Simulation summary

(0 1 0) Pb3CdSSe3 surface (Cm, monoclinic), t_film = 6.3 Å by PBEsol => ionization energy 4.59 eV
Cd2P3I (C2/c), (010) surface, 4.6 Å film by HSEsol => ionization energy 4.70 eV
(11-20) RbCdInCl6 surface (P312, trigonal), t_film = 10.0 Å by HSE06 => ionization energy 8.33 eV
(0 1 0) Li3Tl2Br5 surface (C2/m, monoclinic), t_film = 6.3 Å by GAM => ionization energy 5.98 eV
Ge4SSe2Te (Pm, monoclinic), ultrathin sheet, 2-layer stack by HSE06 (remark: doubtful) => ionization energy 4.88 eV
ordered NiSe0.5S1.5, tellurium on the selenium site in a sheet, 1 out of 6 by HISS (remark: doubtful) => ionization energy 5.91 eV
(0 1 0) ordered Cd0.8Hg0.2S surface (Imm2, orthorhombic), t_film = 10.3 Å by WC => ionization energy 5.78 eV
LaHfSbO6 (P312), (11-20) surface, 8.1 Å film by r2SCAN => ionization energy 6.97 eV
(0 1 0) ordered Si0.5Ge0.5 surface (P2_1/m, monoclinic), hydrogen-terminated film, 5.9 Å thick by LDA => ionization energy 4.81 eV
MoSeTe (Pnnm, orthorhombic), ultrathin sheet, 3-layer stack by PBEsol => ionization energy 4.95 eV
Bi4Sb2Se4Te5 (Cm, monoclinic), ultrathin sheet, layer number N = 1 by HSEsol (remark: doubtful) => ionization energy 5.61 eV
(1 1 0) ordered CdSe0.5Te0.5 surface (Pmc2_1, orthorhombic), t_film = 11.5 Å by HSE06 => ionization energy 5.99 eV
MgZnSe2 (Pmn21), (100) surface, 10.2 Å film by r2SCAN+D3(BJ) => ionization energy 6.22 eV
(1 0 0) ordered Zr0.5Ti0.5O2 surface (P-42_1m, tetragonal), t_film = 11.8 Å by PBEsol => ionization energy 7.37 eV
(1 0 0) LaBS3 surface (P2_1/m, monoclinic), t_film = 20.1 Å by LAK => ionization energy 5.91 eV
MnAuO3 (P21/m), (100) surface, 8.9 Å film by HSE06 (remark: not the ground state) => ionization energy 7.98 eV
(1 0 0) ZnInNO surface (Pca2_1, orthorhombic), t_film = 8.8 Å by HISS => ionization energy 6.33 eV
Sb4SSeTe4 (Cm, monoclinic), ultrathin sheet, layer number N = 1 by LAK (remark: doubtful) => ionization energy 4.83 eV
(0 0 1) SrCrO4 surface (I4_1/a, tetragonal), t_film = 12.3 Å by PBEsol => ionization energy 7.05 eV
(0 0 1) BaSn2O3 surface (Imma, orthorhombic), t_film = 15.4 Å by HSE06 => ionization energy 4.65 eV
(11-20) CsScS2 surface (P6_3/mmc, hexagonal), t_film = 5.7 Å by HISS => ionization energy 4.65 eV
(10-10) β-NaN3 surface, t_film = 8.4 Å by HSE12s => ionization energy 5.00 eV
(1 1 0) ordered AgCl0.5Br0.5 surface (I-42d, tetragonal), t_film = 8.5 Å by HSE06 => ionization energy 7.38 eV
RbTiSe2 (C2/c), (001) surface, 8.3 Å film by HSE06 => ionization energy 4.92 eV
Na4UO5 (I4/m), (001) surface, 4.6 Å film by r2SCAN+D3(BJ) => ionization energy 4.43 eV
FrLi2As, film with its surfaces parallel to the (010) planes, ≈14-Å-thick layer with the outermost Li substituted by Na, indices in the ordered crystal's lattice basis by HSEsol => ionization energy 2.08 eV
(0 1 0) ordered Mg0.5Zn0.5Te surface (Pna2_1, orthorhombic), t_film = 8.9 Å by r2SCAN+D3(BJ)-ATM => ionization energy 5.89 eV
(0 1 0) Ca3Sc2HfAs6 surface (C2/m, monoclinic), t_film = 11.8 Å by r2SCAN => ionization energy 4.20 eV
(1 0 0) ordered Cd0.5Hg0.5Te surface (Pnma, orthorhombic), t_film = 11.6 Å by LDA => ionization energy 5.21 eV
BaReF6 (R-3m), (11-20) surface, 11.2 Å film by r2SCAN => ionization energy 5.96 eV
(1 0 0) In2AlPSb2 surface (I-4m2, tetragonal), t_film = 8.8 Å by HSE06 => ionization energy 5.08 eV
(0 0 1) BiGaO3 surface (Pnma, orthorhombic), t_film = 10.8 Å by PBEsol (remark: doubtful: the cells may differ in a second way, such as a distortion that only some of them made, so their differences needn't come from the stated change) => ionization energy 4.88 eV